Simulation summary

Crystal; System; Functional; Remark; log10 of the net rate per site in s⁻¹ at 150 °C, ignoring competing reactions; log10 of the net rate per site in s⁻¹ at 250 °C, ignoring competing reactions; log10 of the net rate per site in s⁻¹ at 350 °C, ignoring competing reactions
bare Cu(111); "reaction [C4H3S]* + HfCp(NMe2)3 → NMe2* + [C4H3S]Hf(C5H5)(NMe2)2* (HfCp(NMe2)3 = (cyclopentadienyl)tris(dimethylamido)hafnium) at a full inhibitor layer of thiophene (bound by thiophene → C4H3S* + ½ H2; 4.7 per nm²), 1.48 nm² cell, gas at 10 Pa"; transition-state theory on rev-vdW-DF2//r2SCAN+rVV10; "not checked against measurements; a structure isn't fully relaxed; from a constrained structure, not a true saddle; the final products' energy is unknown; with estimated vibrations"; -42.7; -35.1; -29.8